barium indium tantalum oxide Ba₃InTa₄O₁₂ in Im3̄m, No. 229 by r²SCAN, from the optical spectrum → conduction-electron plasma energy 4.27 eV